Simulation summary

With r2SCAN, we obtain for cubic Ba1 Zr63 (space group Im3̄m, cubic) (nonmagnetic calculation) a formation enthalpy of 0.15 eV per atom.
Calculations on tetragonal Ag1 La1 O4 Ti1 (space group P4/nmm, tetragonal) with r²SCAN+rVV10 yield a formation enthalpy of -2.87 eV per atom.